Calculated properties

| formula | case | functional | remark | result |
|---|---|---|---|---|
| COOH adsorbed on Ru(10-15) precovered with 1.2 dmpd per nm² | 1.69 nm² cell, dmpd: 2,4-dimethylpentadienyl | rev-vdW-DF2 | - | q_Bader(ads) -0.48 e; ΔΦ_ads 0.19 eV; upper end of the adsorbate's harmonic vibrational spectrum 3545 cm-1 |
| cyclo[C(CH₂CH₃)(O)CHCCHCH] surface species on iridium (100) | - | rev-vdW-DF2 | - | q_Bader(ads) -0.75 e; work function change upon adsorption at one adsorbate per 1.19 nm² -0.92 eV; upper end of the adsorbate's harmonic vibrational spectrum 3064 cm-1 |
| adsorbed CH₃N(CH₃)CH₂CHNCH on Al-terminated NiAl(100) | - | rev-vdW-DF2 | - | q_Bader(ads) -2.64 e; work function change upon adsorption at one adsorbate per 1.0 nm² -0.93 eV; upper end of the adsorbate's harmonic vibrational spectrum 3025 cm-1 |
| SiHCl₂ on CO-covered, Si-terminated NiSi₂(111) (CO coverage 7.8 nm⁻²) | 1.15 nm² cell | rev-vdW-DF2 | an adsorbed state may be short-lived; the layer has a lower arrangement that the search missed; the layer is metastable | q_Bader(ads) -0.14 e; ΔΦ_ads -0.14 eV; upper end of the adsorbate's harmonic vibrational spectrum 2153 cm-1 |
| adsorbed NH₃ on Mo(110) with preadsorbed CH₂CHCHCH₂ at 1.8 per nm² | 1.12 nm² cell | rev-vdW-DF2 | the layer has a lower arrangement that the search missed | q_Bader(ads) 0.03 e; ΔΦ_ads -0.47 eV; upper end of the adsorbate's harmonic vibrational spectrum 3425 cm-1 |
| HCOO on F-precovered Rh(111) (9.9 F/nm²) | 1.01 nm² cell | rev-vdW-DF2 | - | q_Bader(ads) -0.28 e; ΔΦ_ads -0.48 eV; upper end of the adsorbate's harmonic vibrational spectrum 3006 cm-1 |